Simulation summary

- Sr2HfZrO6 in I4/m: revPBE electron effective mass 0.68 m₀
- (010)-oriented orthorhombic FeNiB2 surface in Pmc2_1, 3.9 Å thick layer: PBEsol (remark: doubtful) surface energy 3.1 J m-2
- (100)-oriented CaC2-type LuC2 surface in I4/mmm, 8.8 Å thick layer: r2SCAN work function 3.3 eV
- YCo4Ni in Cmmm: revPBE calculated bandgap energy 0.0 eV